We ran HSE06 on W_S in free-standing monolayer 2H-WS2 under 2% biaxial compressive strain (remark: the same atoms are lower as another defect; such values missed their lab check) and found that its (1+/0) level relative to the valence band maximum is 0.91 eV, its (1+/0) level's depth below the conduction band minimum is 1.64 eV, its ε(+1/0) − E_vac is -5.12 eV, its (0/1-) level relative to the valence band maximum is 2.04 eV, its (0/1-) level's depth below the conduction band minimum is 0.51 eV and its ε(0/-1) − E_vac is -3.99 eV.
We ran DD-r2SCAN on Ca incorporated on the Al sublattice (Ca_Al) in α-aluminum oxide in R-3c (net magnetization 3 μB (q = +2), 2 μB (q = +1)) (remark: the spin is unsure) and found that its (2+/1+) level relative to the valence band maximum is 1.27 eV and its (2+/1+) level's depth below the conduction band minimum is 8.88 eV.
When interstitial Na in rutile TiO2 in P42/mnm is calculated with DD-RSH-CAM (remark: a lower state may be missing; this method missed its lab check), the (1+/0) level relative to the valence band maximum is 3.46 eV and the (1+/0) level's depth below the conduction band minimum is 0.62 eV.
When a Ge-vacancy complex (V_Si–Ge_Si) in diamond cubic silicon in Fd-3m (total magnetization (μB): 0 for q = 0, 1 for q = -1, metastable minimum for q = -1) is calculated with DD-r2SCAN (remark: the spin is unsure), the (0/1-) level relative to the valence band maximum is 0.69 eV and the (0/1-) level's depth below the conduction band minimum is 0.46 eV.
We ran HSE06 on Sb incorporated on the Ge sublattice (Sb_Ge) in α-germanium selenide (remark: this method missed its lab check) and found that its (1+/1-) level relative to the valence band maximum is 1.10 eV and its (1+/1-) level's depth below the conduction band minimum is 0.27 eV.
We ran HSE06 on La on Ta's site in B-Ta2O5 in C2/c (remark: less sure for a partly filled d or f shell; the host's gap is unsure) and found that its (2+/0) level relative to the valence band maximum is 1.27 eV, its (2+/0) level's depth below the conduction band minimum is 3.49 eV, its (0/2-) level relative to the valence band maximum is 1.70 eV and its (0/2-) level's depth below the conduction band minimum is 3.06 eV.
We ran DD-RSH-CAM + a hydrogenic model with r2SCAN's band mass on Li in an interstitial position (Li_i) in cubic aluminum arsenide (remark: a lower state may be missing; this method missed its lab check) and found that its (1+/0) level relative to the valence band maximum is 2.19 eV and its (1+/0) level's depth below the conduction band minimum is 0.04 eV.
When Si incorporated on the Hf sublattice (Si_Hf) in orthorhombic HZO in Cmmm is calculated with DD-RSH-CAM (remark: the carriers may be the host's own; a charge may not be stable), the (0/2-) level relative to the valence band maximum is 5.62 eV and the (0/2-) level's depth below the conduction band minimum is 0.83 eV.
We ran HSE06 on Na on Ga's site in ZnInGaO4 in R3m (remark: the host's gap may be too narrow) and found that its (0/1-) level relative to the valence band maximum is 0.47 eV, its (0/1-) level's depth below the conduction band minimum is 2.59 eV, its (1-/2-) level relative to the valence band maximum is 1.41 eV and its (1-/2-) level's depth below the conduction band minimum is 1.64 eV.
We ran dielectric-dependent range-separated hybrid r2SCAN on SH on Te's site in free-standing monolayer 2H-MoTe2 (remark: the defect holds the carrier little better than the perfect sheet does; such values missed their lab check) and found that its (1-/2-) level relative to the valence band maximum is 2.18 eV, its (1-/2-) level's depth below the conduction band minimum is -0.28 eV and its ε(-1/-2) − E_vac is -3.22 eV.
When Fe incorporated on the Ga sublattice (Fe_Ga) in beta-gallium(III) oxide (charge-state-specific ground-state geometry) is calculated with DD-r2SCAN (remark: the spin is unsure; not checked against measurements), the (1+/0) level relative to the valence band maximum is 0.96 eV, the pressure coefficient of the (+1/0) transition level relative to the valence band maximum is 17 meV/GPa and the pressure coefficient of EC − ε(+1/0) is 28 meV/GPa.
We ran dielectric-dependent range-separated hybrid r2SCAN on the adsorbed Sn atom on suspended monolayer SnS with the puckered, black-phosphorus-like structure (remark: such values missed their lab check) and found that its (2+/1+) level relative to the valence band maximum is 1.20 eV, its (2+/1+) level's depth below the conduction band minimum is 1.88 eV, its ε(+2/+1) − E_vac is -4.47 eV, its (1+/0) level relative to the valence band maximum is 1.51 eV, its (1+/0) level's depth below the conduction band minimum is 1.57 eV and its ε(+1/0) − E_vac is -4.16 eV.
When Co on Si's site in Si2N2O in Cmc21 (in its lowest form at each charge) is calculated with r2SCAN (remark: not checked against measurements), the (1-/2-) level relative to the valence band maximum is 3.18 eV, the pressure coefficient of the (-1/-2) transition level relative to the valence band maximum is 31 meV/GPa and the pressure coefficient of EC − ε(-1/-2) is 35 meV/GPa.
When Na incorporated on the Ti sublattice (Na_Ti) in cubic STO in Pm-3m is calculated with DD-RSH-CAM, the (1+/0) level relative to the valence band maximum is 0.23 eV, the (1+/0) level's depth below the conduction band minimum is 4.04 eV, the (0/3-) level relative to the valence band maximum is 1.21 eV and the (0/3-) level's depth below the conduction band minimum is 3.05 eV.
We ran dielectric-dependent range-separated hybrid r2SCAN on Cl on S's site in free-standing monolayer 1T-SnS2 (remark: depends on the cell's size; such values missed their lab check) and found that its (0/1-) level relative to the valence band maximum is 3.12 eV, its (0/1-) level's depth below the conduction band minimum is 0.47 eV and its ε(0/-1) − E_vac is -4.91 eV.
We ran r2SCAN+rVV10 with HSE06 band edges on interstitial Al in 2H-MoS2 in P63/mmc (remark: a charge may not be stable; a lower state may be missing) and found that its (3+/2+) level relative to the valence band maximum is 0.15 eV and its (3+/2+) level's depth below the conduction band minimum is 1.33 eV.
We ran r2SCAN with HSE06 band edges + a polaron self-interaction correction on Y incorporated on the Ta sublattice (Y_Ta) in LiNbO3-type lithium tantalate (remark: less sure for a partly filled d or f shell; the host's gap is unsure; the carriers probably lie mostly on the host's atoms) and found that its (2+/1-) level relative to the valence band maximum is 1.15 eV, its (2+/1-) level's depth below the conduction band minimum is 4.29 eV, its (1-/2-) level relative to the valence band maximum is 1.35 eV and its (1-/2-) level's depth below the conduction band minimum is 4.08 eV.
We ran DD-RSH-CAM on Mn in an interstitial position (Mn_i) in m-hafnia (remark: a lower state may be missing; less sure for a partly filled d or f shell; this method missed its lab check) and found that its (3+/2+) level relative to the valence band maximum is 3.28 eV, its (3+/2+) level's depth below the conduction band minimum is 3.51 eV, its (2+/1+) level relative to the valence band maximum is 4.48 eV and its (2+/1+) level's depth below the conduction band minimum is 2.30 eV.
When substitutional defect Au_S in an unsupported 1T-HfS2 sheet one monolayer thick is calculated with rev-vdW-DF2 (remark: a shallow level, mostly set by the cell's size; depends on the cell's size; such values missed their lab check), the (1+/0) level relative to the valence band maximum is 1.02 eV, the (1+/0) level's depth below the conduction band minimum is 0.21 eV and the ε(+1/0) − E_vac is -5.50 eV.
We ran DD-r2SCAN on H in an interstitial position neighboring O incorporated on the C sublattice (H_i–O_C) in 4H-silicon carbide in P63mc (charge-state-specific ground-state geometry) (remark: its two charges lie on unlike sites or axes; not checked against measurements) and found that its (1+/1-) level relative to the valence band maximum is 3.09 eV, its pressure coefficient of the (+1/-1) transition level relative to the valence band maximum is 6 meV/GPa and its pressure coefficient of EC − ε(+1/-1) is -3 meV/GPa.
We ran r2SCAN on Nb incorporated on the Si sublattice (Nb_Si) in β-silicon nitride in P63/m (net magnetization 1 μB (q = 0), 2 μB (q = -1)) (remark: this method missed its lab check) and found that its (0/1-) level relative to the valence band maximum is 3.33 eV and its (0/1-) level's depth below the conduction band minimum is 1.65 eV.
When Ge (Fd-3m) is measured, the defect level below the conduction band is 0.0093 eV (for Li, donor, interstitial) and the defect level below the conduction band is 0.0093 eV (for Li, donor, interstitial, dilute limit). We ran HSE06 + a hydrogenic model with r2SCAN's band mass on Li in an interstitial position (Li_i) in diamond-cubic germanium (remark: an unsure finite-size correction; a lower state may be missing; spin-orbit coupling matters here, and is left out; too shallow, from the light mass at Γ; this method missed its lab check) and found that its (1+/0) level relative to the valence band maximum is 0.76 eV and its (1+/0) level's depth below the conduction band minimum is 0.00 eV.
We ran DD-r2SCAN on Fe incorporated on the Si sublattice (Fe_Si) in alpha-quartz silica (total magnetization (μB): 4 for q = 0, 5 for q = -1, metastable minimum for q = -1) and found that its (0/1-) level relative to the valence band maximum is 2.99 eV and its (0/1-) level's depth below the conduction band minimum is 7.59 eV.
When In incorporated on the Mg sublattice (In_Mg) in magnesium aluminate spinel is calculated with r2SCAN with HSE06 band edges (remark: the host's gap may be too narrow; this method missed its lab check), the (1+/0) level relative to the valence band maximum is 5.88 eV, the (1+/0) level's depth below the conduction band minimum is 1.31 eV, the (0/1-) level relative to the valence band maximum is 6.53 eV and the (0/1-) level's depth below the conduction band minimum is 0.65 eV.
When substitutional Cr–Se vacancy complex, with Cr at the Mo site, in freestanding monolayer 2H-MoSe2 is calculated with r2SCAN+rVV10 (remark: such values missed their lab check), the (1+/0) level relative to the valence band maximum is -0.08 eV, the (1+/0) level's depth below the conduction band minimum is 1.65 eV, the ε(+1/0) − E_vac is -5.66 eV, the (0/1-) level relative to the valence band maximum is 0.89 eV, the (0/1-) level's depth below the conduction band minimum is 0.68 eV and the ε(0/-1) − E_vac is -4.69 eV.
We ran HSE06 on F in an interstitial position (F_i) in diamond (carbon) (remark: a lower state may be missing; not converged with the cell's size; the host's gap may be too narrow; this method missed its lab check) and found that its (0/1-) level relative to the valence band maximum is 5.01 eV and its (0/1-) level's depth below the conduction band minimum is 0.29 eV.
When P incorporated on the N sublattice neighboring F incorporated on the N sublattice (P_N–F_N) in wurtzite gallium nitride in P63mc (charge-state-specific ground-state geometry) is calculated with r2SCAN (remark: its two charges lie on unlike sites or axes; not checked against measurements), the (2+/0) level relative to the valence band maximum is 1.70 eV, the pressure coefficient of the (+2/0) transition level relative to the valence band maximum is -5 meV/GPa and the pressure coefficient of EC − ε(+2/0) is 40 meV/GPa.
When Nb incorporated on the Si sublattice (Nb_Si) in zincblende GeSi (ordered alloy, total magnetic moment 0 μB for q = +1 and 1 μB for q = 0) is calculated with HSE06, the (1+/0) level relative to the valence band maximum is 0.12 eV and the (1+/0) level's depth below the conduction band minimum is 0.97 eV.
When Y incorporated on the Mg sublattice (Y_Mg) in rutile magnesium fluoride is calculated with HSE06 (remark: the host's gap may be too narrow; this method missed its lab check), the (1+/0) level relative to the valence band maximum is 8.75 eV and the (1+/0) level's depth below the conduction band minimum is 0.71 eV.
We ran r2SCAN with HSE06 band edges + a hydrogenic model with r2SCAN's band mass on Zr incorporated on the In sublattice (Zr_In) in wurtzite indium nitride in P63mc (remark: an unsure finite-size correction; less sure for a partly filled d or f shell; this method missed its lab check) and found that its (1+/0) level relative to the valence band maximum is 0.67 eV and its (1+/0) level's depth below the conduction band minimum is 0.01 eV.
When K incorporated on the Si sublattice (K_Si) in tetragonal GeSi3 in P-4m2 (ordered alloy, host site 2g (neighbors: 2 × Si, 2 × Ge, ⟨d⟩ = 2.38 Å)) is calculated with DD-RSH-CAM (remark: this method missed its lab check), the (1+/0) level relative to the valence band maximum is 0.10 eV and the (1+/0) level's depth below the conduction band minimum is 0.79 eV.
We ran dielectric-dependent range-separated hybrid r2SCAN on Se on Hf's site in free-standing monolayer 1T-HfSe2 (remark: one charge is never the lowest in HSE06 (negative U); such values missed their lab check) and found that its (0/1-) level relative to the valence band maximum is 1.78 eV, its (0/1-) level's depth below the conduction band minimum is 0.28 eV, its ε(0/-1) − E_vac is -4.71 eV, its (1-/2-) level relative to the valence band maximum is 1.67 eV, its (1-/2-) level's depth below the conduction band minimum is 0.39 eV and its ε(-1/-2) − E_vac is -4.82 eV.